Computed values

* rutile VO2 (P42/mnm), +0.75% uniaxial strain along [110]: HSE06 largest single-site spin moment (m_max) 1.023 μB